Simulation summary

AlGa2 (space group I4/mmm), at the lattice parameters of InGa2 by DFT (r2SCAN) => average nearest-neighbor distance ⟨dNN⟩ 2.976 Å, average Al-site bond length (12 nearest neighbors) 3.031 Å
SnPd2Cu (space group P4/mmm) by MVS => D(E) averaged from about 0.2 eV below to about 0.2 eV above EF 0.404 states/eV per atom, mean Fermi speed 6.889 10⁵ m/s
3R-copper aluminum oxide, -1% [0001] uniaxial strain by hybrid DFT (HSE06) => CBM effective mass 0.70 m0
CoAg2AuIn2 (space group P3m1) by DFT (PBEsol) => calculated band-gap energy 0.0 eV
Ti3Rh2Cu (space group P-3m1) by DFT (r2SCAN) => D(E) averaged from about 0.2 eV below to about 0.2 eV above EF 0.966 states/eV per atom
La4Co2Cu (space group R-3m) by DFT (r2SCAN) => ΔHf 0.0 eV per atom
Li2CdGe (space group Fm-3m) by rVV10 => calculated band-gap energy 0.0 eV
Hf3Sn (space group Pm-3m) by MACE-MPA-0 (machine-learned potential) => shear modulus (VRH average) 41.52 GPa, Young's modulus E in the Hill approximation 112.3 GPa, C11 147.3 GPa, C12 115.8 GPa, C44 77.64 GPa, Poisson's ratio from the Hill-averaged bulk and shear moduli 0.352